First-principles data

Task: estimate the r2SCAN meta-GGA result for MnPd5Si (space group P4/mmm) (remark: metallic, and in good metals electrons carry most of the heat).
Answer: K/G 2.65, longitudinal sound velocity v<sub>L</sub> 5.08 km s⁻¹, shear-wave speed c<sub>s</sub> 2.54 km s⁻¹, mean sound velocity v<sub>m</sub> 2.85 km s⁻¹, T<sub>Debye</sub> 344 K and minimum phonon thermal conductivity 0.93 W/m-K

Task: estimate the r2SCAN meta-GGA result for ordered K<sub>0.5</sub>Na<sub>0.5</sub>TaO<sub>3</sub> (space group P4/mmm).
Answer: in-plane (ab) hole effective mass 2.0 m_0 and hole effective mass along the c axis 2.0 m_0

Q: What does r2SCAN meta-GGA give for Zr2Fe3Co (space group P63/mmc)?
A: The Zr 4d projected DOS at the Fermi level (states/eV per Zr atom) is 0.71, the Fe 3d projected DOS at the Fermi level (states/eV per Fe atom) is 0.55 and the Co 3d projected DOS at the Fermi level (states/eV per Co atom) is 0.51.

Task: estimate the r2SCAN meta-GGA result for Ti3Sn (space group I4/mmm).
Answer: average net Bader charge per Ti atom 0.56 e and average net Bader charge per Sn atom -1.67 e

Q: What does r2SCAN meta-GGA give for K3RuO4F (space group I4/mcm)?
A: The number of 3p electrons per potassium atom in filled states is 6.0, the normalized first moment of the occupied K 3p projected density of states about the VBM is -12.84 eV, the number of 4d electrons per ruthenium atom in filled states is 5.4, the normalized first moment of the occupied Ru 4d projected density of states about the VBM is -5.79 eV, the number of 2p electrons per oxygen atom in filled states is 4.8 and the normalized first moment of the occupied O 2p projected density of states about the VBM is -3.74 eV.

Task: estimate the r²SCAN+U result for Ta<sub>2</sub>Mn<sub>2</sub>Ba<sub>6</sub>Na<sub>2</sub>O<sub>17</sub> (space group P-3m1).
Answer: J<sub>s</sub> 0.11 T

Q: What does r2SCAN meta-GGA give for CuCsGeF<sub>6</sub> (space group C2)?
A: The E_above_hull is 83 meV/atom, the cohesive energy is 3.99 eV per atom and the density ρ is 3.82 g cm⁻³.

Task: estimate the r²SCAN+U result for Al<sub>4</sub>NiMgO<sub>8</sub> (space group R3m).
Answer: Ni quadrupolar coupling constant C<sub>Q</sub> (absolute value) 0.122 MHz and max. NQR freq. (Ni) 0.061 MHz

Task: estimate the r2SCAN meta-GGA result for AuRhCa<sub>4</sub> (space group C2/c).
Answer: average net Bader charge per Ca atom 1.20 e, average net Bader charge per Rh atom -2.31 e and average net Bader charge per Au atom -2.47 e

Task: estimate the r²SCAN+rVV10 result for SbH<sub>3</sub>C<sub>2</sub>O<sub>4</sub>F<sub>6</sub> (space group Cc).
Answer: average QTAIM atomic volume of Sb 8.1 Å3, average QTAIM atomic volume of H 1.3 Å3, average QTAIM atomic volume of C 4.5 Å3, average QTAIM atomic volume of O 15.6 Å3 and average QTAIM atomic volume of F 14.8 Å3

Q: What does r2SCAN meta-GGA give for FeNi15Sb4 (space group P4/mmm)?
A: The heat of formation is -0.09 eV per atom.

Task: estimate the r2SCAN meta-GGA result for Sn<sub>2</sub>PrLi (space group Cmcm).
Answer: number of 5d electrons per praseodymium atom in filled states 2.2, occupied Pr 5d band center relative to the Fermi level -2.17 eV, number of 5s electrons per tin atom in filled states 1.4, occupied Sn 5s band center relative to the Fermi level -7.81 eV, number of 5p electrons per tin atom in filled states 3.0 and occupied Sn 5p band center relative to the Fermi level -2.74 eV

Q: What does r2SCAN meta-GGA give for NbCs<sub>2</sub>F<sub>6</sub> (space group C2/m)?
A: The density of states effective mass for electrons is 18 m_0, the CB effective density of states at 300 K is 2e+21 cm^-3, the separation between the lowest conduction band and the next one of the same spin is 0.00 eV, the absolute energy difference between the majority- and minority-spin conduction band edges is 0.45 eV, the effective mass of a hole (m*<sub>h</sub>) is 34 m_0 and the valence-band density-of-states effective mass is 18 m_0.

Q: What does r2SCAN meta-GGA give for dhcp gadolinium?
A: The reflectance (λ = 450 nm) is 48 %, the reflectance (λ = 550 nm) is 51 %, the reflectance (λ = 633 nm) is 50 % and the reflectance (λ = 650 nm) is 51 %.

Task: estimate the r²SCAN+rVV10 result for FrCrTe2 (space group R3m).
Answer: distance between the nearest chromium and tellurium atoms 2.79 Å and distance between the nearest francium and tellurium atoms 3.79 Å

Task: estimate the r2SCAN meta-GGA result for CuBaAs<sub>2</sub> (space group Cmcm).
Answer: number of 4p electrons per arsenic atom in filled states 4.1 and occupied As 4p band center relative to the Fermi level -2.96 eV

Q: What does r2SCAN meta-GGA give for Sr2PtAu3 (space group Pmm2)?
A: The interband contribution to ε<sub>2</sub> at 0.5 eV is 20, the interband contribution to ε<sub>2</sub> at 0.75 eV is 8.1, the interband contribution to ε<sub>2</sub> at 1 eV is 5.6, the interband contribution to ε<sub>2</sub> at 1.25 eV is 7.1, the interband contribution to ε<sub>2</sub> at 1.5 eV is 9.9 and the interband contribution to ε<sub>2</sub> at 2 eV is 9.8.

Task: estimate the r2SCAN meta-GGA result for NiCu2Al3 (space group Cmmm).
Answer: Cu quadrupolar coupling constant C<sub>Q</sub> (absolute value) 7.50 MHz and max. NQR freq. (Cu) 4.03 MHz

Task: estimate the r2SCAN meta-GGA result for RhRuYGe<sub>2</sub> (space group I-4m2).
Answer: interband contribution to ε<sub>2</sub> at 0.5 eV 18, interband contribution to ε<sub>2</sub> at 0.75 eV 25, interband contribution to ε<sub>2</sub> at 1 eV 15, interband contribution to ε<sub>2</sub> at 1.25 eV 15, interband contribution to ε<sub>2</sub> at 1.5 eV 16 and interband contribution to ε<sub>2</sub> at 2 eV 18

Task: estimate the r2SCAN meta-GGA result for Pd<sub>3</sub>NiCa<sub>2</sub>Sb<sub>4</sub> (space group P-4m2).
Answer: width of the hyperbolic frequency range 0.00 eV and mean ε2 over 800–2500 nm (interband only, no Drude term) 34

Q: What does r²SCAN shifted to the HSE06 gap+SOC give for KFrAt<sub>2</sub> (space group R-3m)?
A: The real part of the refractive index at 589 nm with the electric field perpendicular to c is 1.92 and the refractive index n<sub>c</sub> at 589 nm is 1.94.

Q: What does r2SCAN meta-GGA give for GaRh<sub>2</sub>NiSc<sub>4</sub> (space group R-3m)?
A: The Sc 3d projected DOS at the Fermi level (states/eV per Sc atom) is 0.40, the Ni 3d projected DOS at the Fermi level (states/eV per Ni atom) is 0.64, the Rh 4d projected DOS at the Fermi level (states/eV per Rh atom) is 0.41, the Ga 4s projected DOS at the Fermi level (states/eV per Ga atom) is 0.053 and the Ga 4p projected DOS at the Fermi level (states/eV per Ga atom) is 0.48.

Q: What does r²SCAN+rVV10 give for C<sub>20</sub>H<sub>18</sub>N<sub>4</sub>O<sub>12</sub>S<sub>2</sub> (space group P-1)?
A: The volume per atom is 9.6 Å³ per atom.

Task: estimate the r²SCAN+rVV10 result for AmTlBr<sub>3</sub> (space group Cmcm).
Answer: density of states effective mass for electrons 0.25 m_0, CB effective density of states at 300 K 3.1e+18 cm^-3, separation between the lowest conduction band and the next one of the same spin 0.54 eV, absolute energy difference between the majority- and minority-spin conduction band edges 0.34 eV, effective mass of a hole (m*<sub>h</sub>) 4.7 m_0 and valence-band density-of-states effective mass 9.1 m_0